Calculated properties

Te₅Ti [Cmcm, #63] / r2SCAN, with independent particles / film extinction coefficient at 365 nm 2.49 / 365 nm refractive index (RI) of the film 2.44
thallium bismuth selenide [R3̄m, #166] / Meep, on r2SCAN+rVV10 with the gap of HSE06 / WGP extinction ratio at 193 nm 3.6 dB / wire-grid transmission for the passed polarisation at 193 nm 18 %
Al₄Gd₃O₁₂Sm (100) [Pm, #6] / DFT-r2SCAN / surface energy γ 1.8 J/m²
OPr₂S₂ [P2₁/c, #14] / DFT-HSE06 (remark: 4f levels left out) / theoretical smallest direct gap 3.36 eV